First-principles data

Zr₇Hf₂ (101̄0) surface [P6̄2m, No. 189], t_film = 7.5 Å by PET-OMat-S (machine-learned potential) => surface energy per unit area 1.8 J/m^2
AuMn₂Zr₃ (110) surface [P4/mmm, No. 123], t_film = 6.7 Å by DFT (PBEsol) => surface energy per unit area 1.9 J/m^2
LaIrRhSnP [P4/nmm], (100) surface, 4.1 Å film by r2SCAN meta-GGA => surface energy per unit area 1.1 J/m^2
ZnSc₃Mg (010) surface [Cmcm, No. 63], t_film = 9.5 Å by PET-OMat-S (machine-learned potential) => surface energy per unit area 1.1 J/m^2